First-principles data

PET-OMat-S (machine-learned potential) run on Al2GaZr [I4/mmm] finished: bulk elastic modulus = 104 GPa
PET-OMat-S (machine-learned potential) run on S7SeSn4 [R3m] finished: bulk elastic modulus = 37 GPa
DFT-PBEsol run on Ba3Hf3PSb5 [Cm] finished: bulk elastic modulus = 57 GPa
DFT-HSE06 run on W5Ru3 [Cmmm] finished: bulk elastic modulus = 325 GPa